Computed values

r²SCAN+rVV10 gives a Br atom (bonded to H, and to Ir of the surface; donating an H bond to O) of intact adsorbed HBr on Ir(111)-(2×2)-O (θ = 1/4, fcc sites) (adsorbed at an areal density of 0.98/nm²) (remark: at best metastable, as a reacted form is lower) a d(Br–H) of 1.46 angstrom, a Br–Ir(surf) bond length of 2.62 angstrom, a donated H-bond length (H···O) of 1.93 angstrom and a height h above the top non-H atom of the adsorbate-free slab of 1.4 angstrom.

r²SCAN+rVV10 gives a Br atom (bonded to H, and to Hf of the surface) of intact adsorbed HBr on clean m-HfO2(-111) (adsorbed at an areal density of 0.76/nm²) (remark: at best metastable, as a reacted form is lower) a d(Br–H) of 1.42 angstrom, a Br–Hf(surf) bond length of 3.05 angstrom and a height h above the top non-H atom of the adsorbate-free slab of 1.8 angstrom.